Calculated properties

formula & space group & system & functional & remark & result \\
\hline
aluminum-assisted abstraction RhF$_{6}$* + Al* → RhF$_{5}$* + AlF* on Rh(111) precovered with 11.9 Al per nm² & - & 1.01 nm² surface supercell & RPBE//rev-vdW-DF2 & it may split as it lands; the surface itself rearranges; the layer rearranges into a higher form than its reference, and a lower one may exist; the search may have missed a lower arrangement of the layer; the saddle is mainly another motion than the bond's breaking; further bonds break past the saddle & activation barrier from the separately adsorbed reactants 0.31 eV \\
In-Ga-O in the amorphous phase (In:Ga at. ratio 1:2) & - & In atom (neighbours O at 2.03, 2.14, 2.16, 2.16, 2.20 and 2.34 Å; nearest metal Ga at 2.99 Å; 3.33 Å from the defect) at interstitial H (charge +1; as a hydroxyl; nearest metals Ga at 2.6 Å, Ga at 2.6 Å, Ga at 2.7 Å, Ga at 3.1 Å and In at 3.3 Å) & LAK ΔSCF on r²SCAN geometries & not checked against measurements; a learned potential made the glass; includes a lasting rearrangement of the glass; without the cell's charged background, about 0.2 eV higher per unit of positive charge & core-level In 3d binding-energy shift (relative to its element's mean in the defect-free film) -0.22 eV \\
amorphous InGaZnO4 of low density (5.24 g/cm³) & - & Ga atom (bonded to 4 O; 2.53 Å from the defect) at an O vacancy with one H 2.1 Å away (charge -1; as H on metal; the missing O was bonded to 2 Ga and 1 Zn; the metals nearest to the vacant site are Ga at 1.4 Å, Ga at 1.4 Å, Zn at 1.9 Å, Ga at 3.8 Å and In at 3.8 Å) & HSE06 on r²SCAN geometries & such values missed their lab check; a learned potential made the glass; metals trap two of the electrons, and in HSE06 such forms are almost never as stable as charge +1 & quadrupole coupling C_Q of ⁷¹Ga -16.1 MHz \\
amorphous GeS2 & - & reaction Ge-S + H2 → Ge-H + H-S of one molecule with one Ge-S bond, at one 2.22 Å bond picked as typical, with the attacked Ge bonded to 4 S, and the leaving S to 2 Ge at an angle of 106° to the bond & r²SCAN+rVV10 & a learned potential made the glass & zero-point correction to the energy of the molecule beside the bond before it reacts (relative to the free gas and the empty glass) 0.05 eV; zero-point correction to the transition-state energy (relative to the free gas and the empty glass) 0.06 eV; zero-point correction to the reaction energy (from the free gas and the empty glass) 0.15 eV \\
C_i near the interface of nitrided SiO$_{2}$ with polar-face 4H-SiC & - & 5.6 Å into the amorphous SiO2 from interface 1, the Si face, (0001), of 4H-SiC against nitrided SiO2, bonded to 1 O + 1 Si at charge +2, bonded to 1 O + 2 Si at charge -1 & HSE & one site in one model; this method missed its lab check & isotropic C-13 hyperfine coupling of the atom with the most spin (charge state -1) 46.6 MHz \\
monoclinic HfO2 & P21/c & Si on Hf's site next to Ta on Hf's site, charge 0, spin 1/2, about C1 symmetry, nucleus: Hf with 7 O at 2.04 to 2.24 Å, 3.46 Å from the atom with the most spin & HSE & hardly checked against measurements for such a metal; the isotropic part lacks core polarization & principal ¹⁷⁷Hf hyperfine value (smallest in size) 13.3 MHz; principal ¹⁷⁷Hf hyperfine value (middle in size) 13.7 MHz; principal ¹⁷⁷Hf hyperfine value (largest in size) 16.6 MHz \\
wurtzite GaN & - & gold incorporated on the gallium sublattice (Au$_\text{Ga}$), charge -1, spin 1/2, about C3v symmetry, nucleus: Ga with 4 N at 1.95 to 1.96 Å, 5.15 Å from the atom with the most spin & HSE & the isotropic part lacks core polarization & principal ⁶⁹Ga hyperfine value (smallest in size) 18.3 MHz; principal ⁶⁹Ga hyperfine value (middle in size) 18.3 MHz; principal ⁶⁹Ga hyperfine value (largest in size) 23.3 MHz \\
wurtzite ZnO & P6$_{3}$mc & fluorine–silver complex (F$_\text{O}$–Ag$_\text{Zn}$), charge +1, spin 1/2, about Cs symmetry, nucleus: F with 3 Zn at 2.08 to 2.11 Å, part of the defect, 2.58 Å from the atom with the most spin & r²SCAN on HSE06 geometries & - & net spin on the atom (in its Voronoi cell) -0.002 electrons \\
subsurface interstitial C in stepped Ru(10$\bar{1}$5) & - & C in its lowest-energy position at depths up to 2.15 Å, 1.0 atoms nm⁻² & rev-vdW-DF2 & this method missed its lab check on pure metals & absorption energy (C taken from gaseous CH4 minus 2 H2, negative if exothermic) 1.86 eV; energy relative to C on the surface 0.84 eV \\
amorphous Ga-Zn oxide (Ga:Zn = 1:2) & - & Zn atom (with a share of the trapped electrons; neighbours O at 2.01, 2.02, 2.10 and 2.45 Å; nearest metal Zn at 2.61 Å; 1.61 Å from the defect) at an O vacancy (charge 0; the missing O was bonded to 4 Zn; nearest metals Zn at 1.5 Å, Zn at 1.6 Å, Zn at 1.9 Å, Zn at 2.2 Å and Zn at 3.1 Å) & LAK ΔSCF on r²SCAN geometries & not checked against measurements; a learned potential made the glass & core-level Zn 2p binding-energy shift (relative to its element's mean in the defect-free film) 0.30 eV \\
amorphous Al2O3 on amorphous In3GaZn2O8 & - & O atom (bonded to 1 H at 0.97 Å and 3 Al at 1.91 to 1.99 Å; bonded to the added H; 4.6 Å into the amorphous Al2O3 from the interface) at an O vacancy with added H and F (charge +2; 1.5 Å into the amorphous Al2O3 from the interface) in a stack & PBEsol ΔSCF on HSE06 geometries & atoms' shifts narrowly missed their lab check; one small model of the interface; includes a wider rearrangement of the stack & core-level O 1s binding-energy shift (relative to the same atom without the defect) 3.23 eV; initial-state part of the O 1s shift (relative to the same atom without the defect) 2.89 eV; final-state (screening) part of the O 1s shift (relative to the same atom without the defect) 0.34 eV \\
α-cristobalite SiO$_{2}$(101) with a single-silanol density of 4.9 nm⁻² & - & reaction In-O-H* + ZrCl4 → In-O-ZrCl3* + HCl (next cycle's ligand exchange; following O-H* + InMe3 → O-InMe2* + CH4 and then O-InMe2* + H2O → O-InMe(OH)* + CH4 and then O-InMe(OH)* + H2O → O-In(OH)2* + CH4; the grafted In is bonded to one O and one OH of the surface), 1.63 nm² surface cell & HSE06-D3(BJ)//r²SCAN+rVV10 & not checked against measurements; the starting surface has a lower form & adsorption energy before reaction (negative if bound) -2.07 eV; reaction energy (from the separated reactants to the separated products) -0.59 eV; reaction energy (from the separated reactants to the separated products, at the best site found) -0.80 eV; reaction energy (from the separated reactants to the adsorbed products, before desorption) -0.90 eV; desorption energy of the gaseous product 0.30 eV \\
W diffusion along the bcc Mo Σ5[001](210) STGB & - & - & GGA-PBEsol & the same calculation in r2SCAN missed its lab check; may depend on the cell's width & energy of the pair of substitutional W and a vacancy on Mo sites above the most stable state of W there 0.61 eV \\
β-Si$_{3}$N$_{4}$ & - & vacancy–aluminum complex (V$_\text{N}$–Al$_\text{Si}$), 3-fold Si-coordinated N site, mean distance 1.73 Å, total magnetic moment 0 μB for q = +2 and 1 μB for q = +1 & HISS & one charge is never the lowest (negative U); such values missed their lab check & vertical emission energy if radiative (electron capture at charge +2) 2.44 eV; vertical photoionization energy (electron release from charge +1) 6.57 eV; vertical emission energy if radiative (hole capture at charge +1) 0.05 eV; vertical photoionization energy (hole release from charge +2) 4.19 eV \\
one Si atom on free-standing graphene with a C6-ring vacancy & - & permeation TS & r²SCAN+rVV10 & the top is no saddle, but the path's highest minimum; the spin state depends on the k-mesh & net spin moment 2 μB; size of the largest atomic moment that opposes the main one (in its PAW sphere) 0.56 μB; size of the largest atomic moment (in its PAW sphere) 0.57 μB \\
diamond cubic Si & - & iron–gold complex (Fe$_\text{i}$–Au$_\text{Si}$), charge -1, spin 2, about Cs symmetry, nucleus: Si with 4 Si at 2.36 Å, 6.05 Å from the atom with the most spin, mean of 2 alike & r²SCAN on HSE06 geometries & the ground state is unsure & net spin on the atom (in its Voronoi cell) 0.020 electrons \\
single W adatom on Cu(111) with 0.25 ML Sn substituted into the top layer & - & - & r²SCAN+rVV10 & the adatom is metastable, as it's lower once it enters or rearranges the surface; functionals disagree on its spin; the added element's arrangement is assumed & distance to the nearest Cu atom (at its lowest site) 2.46 Å; height above the clean surface's outermost atom (at its lowest site) 1.13 Å; Bader charge (at its lowest site) 0.26 e; magnitude of its Hirshfeld spin moment (at its lowest site) 1.95 μB \\
PdSi & Pnma & free-standing 1.12 nm thick (100) film, slab of 16 atomic planes cleaved to leave Si 0.97 Å above the underlying Pd plane on each face, conduction along [001] at 300 K & PBEsol + non-self-consistent spin-orbit coupling on rescaled r²SCAN geometries & not checked against measurements & ballistic conductance per width 4.98 G₀/nm; ballistic conductance per cross-sectional area 0.347 ×10¹⁵ S/m²; ratio to the bulk's ballistic conductance per area 0.751; ratio to the bulk's conductivity (at the same constant relaxation time) 0.380 \\
bare Ta(110) & - & surface Ta atom (bonded to H and 10 Ta, and to C of the adsorbate; 0.1 Å above the adsorbate-free surface's top heavy atom; one of 3 alike) beside reacted InMe3 (split into CH3In (on Ta) and 2 × CH3 (on Ta)), coverage 0.81 per nm² & r²SCAN+rVV10 & other products may be lower & bond length Ta-H 2.27 Å; shortest bond length Ta-Ta 2.81 Å; longest bond length Ta-Ta 3.30 Å; bond length Ta-C (to the adsorbate) 2.45 Å \\
Cl diffusion along the coincidence interface of Cu(111) with Ta-terminated trigonal Ta2N(0001) & - & commensurate 13:9 interface supercell, rotated 13.9°, Ta$_{2}$N strained -1.2%/-1.2% & r²SCAN & this method missed its lab check; an idealized interface & energy of the substitutional Cl above the most stable state of Cl there 0.51 eV; energy of the pair of substitutional Cl and a vacancy on Cu sites above the most stable state of Cl there 0.00 eV \\
In-Ga-O in the amorphous phase (In:Ga at. ratio 1:5) & - & O atom (bonded to 1 In and 2 Ga; 2.90 Å from the defect) at interstitial H (charge +1; as a hydroxyl; nearest metals Ga at 2.4 Å, Ga at 2.6 Å, Ga at 2.9 Å, Ga at 2.9 Å and In at 3.1 Å) & r²SCAN & such values missed their lab check; a learned potential made the glass; includes a lasting rearrangement of the glass & quadrupole coupling C_Q of ¹⁷O 4.67 MHz; field-gradient asymmetry η 0.54 \\
In-Zn-O in the amorphous phase (In:Zn at. ratio 2:1) & - & O atom (bonded to 1 In and 3 Zn at 2.01 to 2.11 Å), defect-free, melt-quenched sample 6 & r²SCAN with semicore states & such values missed their lab check; a learned potential made the glass & quadrupole coupling C_Q of ¹⁷O -3.04 MHz \\
GaSb & F-43m & in tension along [111], other stresses relaxed & GGA-PBEsol & - & true tensile stress (at 1% tensile strain) 0.94 GPa; true tensile stress (at 2.5% tensile strain) 2.32 GPa; true tensile stress (at 5% tensile strain) 4.42 GPa; true tensile stress (at 7.5% tensile strain) 6.24 GPa; true tensile stress (at 10% tensile strain) 7.79 GPa; true tensile stress (at 12.5% tensile strain) 8.93 GPa \\
In-Zn-O in the amorphous phase (In:Zn at. ratio 1:3) & - & Zn atom (bonded to 5 O; 3.93 Å from the defect) at interstitial H (charge +1; as a hydroxyl; nearest metals Zn at 2.2 Å, Zn at 2.3 Å, Zn at 2.5 Å, Zn at 2.7 Å and Zn at 2.7 Å) & r²SCAN & such values missed their lab check; a learned potential made the glass & quadrupole coupling C_Q of ⁶⁷Zn -7.5 MHz; field-gradient asymmetry η 0.80 \\
In-Zn-O in the amorphous phase (In:Zn at. ratio 1:2) & - & O atom (neighbours Zn at 1.97 Å (which has 4 O), Zn at 1.99 Å (5 O), Zn at 2.11 Å (4 O), In at 2.15 Å (6 O)), quenched sample no. 5, free of defects, convolved with a 1 eV broadening function, energies calibrated on the observed peak of ZnO & LAK with a full core hole on r²SCAN geometries & not checked against measurements; a learned potential made the glass & peak cross-section of the O K-edge absorption (1st of 2 peaks) 0.98 Mb; peak cross-section of the O K-edge absorption (2nd of 2 peaks) 0.93 Mb \\
Ir(111), with a quarter layer of O in fcc hollows (2×2) & - & band of the C-C stretch of CH bonded to two C and Ru (mixed with the bend of CH bonded to two C and Ru; the 4th highest in wavenumber of 4 such; one mode per cell) at the reacting site after the step Ru(EtCp)2 → C14H17Ru* + H* (Ru(EtCp)2 dissociates at a C-H bond of an ethyl's CH3), 1.0 nm² cell & GGA-PBEsol & not checked against measurements; the product may have lower forms & infrared intensity (per cell, field normal to the surface) 1.4 km/mol \\
reaction of H$_{3}$O⁺(aq) with the SiO$_{2}$ model cluster Si(OH)$_{2}$F-OSi(OH)$_{3}$ that hydrolyzes the Si–O bond & - & 1 extra explicit H2O, 1 M etchant, associative mechanism & PBE0-D3(BJ)/SMD//B3LYP-D4 & this method missed its lab check; with so few waters the barrier may be far off & Gibbs energy barrier at 25 °C (largest rise from the reactants or any minimum reached first) 91.2 kJ/mol; log10 of the Eyring rate per bond in s⁻¹ (25 °C, 1 mol/L of etchant) -3.2 \\
cuprite Cu$_{2}$O & - & vacancy–chlorine complex (V$_\text{Cu}$–Cl$_\text{O}$), most stable configuration of each charge state & HSE & the supercell may bias an open shell's anisotropy; a charge isn't stable at this strain; not checked against measurements & transition level above the valence band top at a hydrostatic volume change of +1.5% (0/-1) 2.158 eV; transition level above the valence band top at -2% biaxial strain in the (001) plane in the most favourable orientation (0/-1) 1.961 eV; transition level above the valence band top at +2% biaxial strain in the (001) plane in the most favourable orientation (0/-1) 2.000 eV; transition level above the valence band top at -1% strain under uniaxial stress along [110] in the most favourable orientation (0/-1) 2.019 eV; transition level above the valence band top at +1% strain under uniaxial stress along [110] in the most favourable orientation (0/-1) 2.036 eV \\
Nb$_{4}$N$_{3}$ & I4/mmm & magnesium in an interstitial position (Mg$_\text{i}$) & r²SCAN & not checked against measurements & solution energy (against bulk Mg) 6.81 eV \\
zircon-type ZrSiO$_{4}$ & - & fluorine–fluorine complex (F$_\text{O}$–F$_\text{O}$), charge +1, spin 1/2, about C2 symmetry, nucleus: Si with 4 O at 1.61 to 1.63 Å, 3.6 Å from the atom with the most spin, mean of 2 alike & r²SCAN on HSE06 geometries & this charge is never the stable one; the isotropic part lacks core polarization & isotropic ²⁹Si hyperfine coupling a -0.36 MHz; axial ²⁹Si hyperfine coupling b (A∥ = a + 2b) -0.72 MHz \\
LaAlO$_{3}$ (amorphous) & - & reaction Al-O + CH3OH → Al-OCH3 + H-O of one molecule with one Al-O bond, 2 typical bonds, averaged & r²SCAN+rVV10 & barely checked against measurements; a learned potential made the glass; probably about 0.2 eV too low, to judge by coupled cluster on molecules; the search is unsure in glasses with a metal; many such bonds gave no path; the molecule may have easier ways to react; at some sites the attacked bond doesn't fully break; at some sites a higher saddle may lie on the way & transition-state energy (relative to the free gas and the empty glass) 2.97 eV \\
cubic Y$_{2}$O$_{3}$ & Ia$\bar{3}$ & hydrogen–aluminum complex (H$_\text{i}$–Al$_\text{Y}$), charge state +1, at the Y site coordinated by 6 O at 2.25–2.33 Å & r²SCAN & such values missed their lab check & initial-state O 1s binding-energy shift from the perfect crystal (mean over 2 atoms 3.8 Å from the defect's centre) 0.28 eV; initial-state O 1s binding-energy shift from the perfect crystal (one atom 4.3 Å from the defect's centre) 0.23 eV \\